With r2SCANh, we obtain for Zn₁₆AsSe₁₅ (space group Cm) a magnetic moment per atom of 0.0 μB per atom.
With r2SCAN+rVV10, we obtain for CuAg₂GeSe₄ (space group I4̄2m) a magnetic moment per atom of 0.0 μB per atom.
With r2SCAN+rVV10, we obtain for Sn₂GeSi (space group I4̄2d) a magnetic moment per atom of 0.0 μB per atom.
With PBE0, we obtain for orthorhombic TiCaO₃ a magnetic moment per atom of 0.0 μB per atom.
With DFT-r2SCAN, we obtain for Li₆Si (space group R3̄m) a magnetic moment per atom of 0.0 μB per atom.
With DFT-PBEsol, we obtain for URuGa (space group P-62m) a magnetic moment per atom of 0.5 μB per atom.
Calculations on OsBe₈Zn₇S₁₆ (space group P1) with DFT-r2SCAN yield a magnetic moment per atom of 0.0 μB per atom.
Calculations on Sn₈Be₁₆PtGe₇As₃₂ (space group P2) with DFT-r2SCAN yield a magnetic moment per atom of 0.0 μB per atom.
With r2SCAN+rVV10, we obtain for KSbS2 (space group C2/c) a magnetic moment per atom of 0.0 μB per atom.
With r2SCAN+rVV10, we obtain for Sc2SbS (space group Pnma) a magnetic moment per atom of 0.0 μB per atom.
Calculations on orthorhombic NiGe (space group Pnma) with DFT-r2SCAN yield a magnetic moment per atom of 0.0 μB per atom.
With DFT-HSE06, we obtain for Sr7Ag8Cd(AsO4)8 (space group Cm) a magnetic moment per atom of 0.0 μB per atom.
With DFT-r2SCAN, we obtain for Rb₂PtC₄N₄ (space group Imma) a magnetic moment per atom of 0.0 μB per atom.
With DFT-r2SCAN, we obtain for AlMn₃ (space group I4/mmm) a magnetic moment per atom of 0.5 μB per atom.
Calculations on LaOS (space group Cmce) with r2SCAN+rVV10 yield a magnetic moment per atom of 0.0 μB per atom.
With DFT-r2SCAN, we obtain for layered perovskite RuSr₂O₄ (remark: the magnetic order is undecided) a magnetic moment per atom of 0.3 μB per atom.
With DFT-r2SCAN, we obtain for KAu2Cd3 (space group C2/m) a magnetic moment per atom of 0.0 μB per atom.
With DFT (LDA), we obtain for WThSi₂ (space group Pnma) a magnetic moment per atom of 0.0 μB per atom.
Calculations on Co₃FeB₄ (space group Pm) with DFT-r2SCAN (remark: the magnetic order is undecided) yield a magnetic moment per atom of 0.1 μB per atom.
With DFT-r2SCAN, we obtain for W₃HfCs₂O₁₂ (space group R3̄m) a magnetic moment per atom of 0.0 μB per atom.
Calculations on TaTl₃S₄ (space group I4̄3m) with r2SCAN+rVV10 yield a magnetic moment per atom of 0.0 μB per atom.
Calculations on LaZnPO (space group P4/nmm) with r2SCAN+rVV10 yield a magnetic moment per atom of 0.0 μB per atom.
Calculations on Zn₂HgMgSe₄ (space group I4̄) with HSE06+D3 yield a magnetic moment per atom of 0.0 μB per atom.
Calculations on Li₂BF₅ (space group C2/c) with DFT-r2SCAN yield a magnetic moment per atom of 0.0 μB per atom.
Calculations on ZnRu₅V₄ (space group R3̄m) with DFT-r2SCAN (remark: the magnetic order is undecided) yield a magnetic moment per atom of 0.1 μB per atom.
Calculations on Fe₉Ti₂Y (space group R3̄m) with DFT-r2SCAN yield a magnetic moment per atom of 1.5 μB per atom.
With DFT-r2SCAN, we obtain for CaPtSn (space group Pnma) a magnetic moment per atom of 0.0 μB per atom.
With r2SCAN+rVV10, we obtain for CaC₂ (space group I4/mmm) a magnetic moment per atom of 0.0 μB per atom.
Calculations on AgLa₃GeS₇ (space group P6₃) with DFT-HSE06 yield a magnetic moment per atom of 0.0 μB per atom.
With DFT-r2SCAN, we obtain for Al₁₂CdMg₁₆ (space group I4̄3m) a magnetic moment per atom of 0.0 μB per atom.
Calculations on InLu₃O (space group Pm3̄m) with DFT-r2SCAN yield a magnetic moment per atom of 0.0 μB per atom.
Calculations on PrTaO4 (space group P21/c) with r2SCAN+rVV10 (remark: 4f moments left out) yield a magnetic moment per atom of 0.0 μB per atom.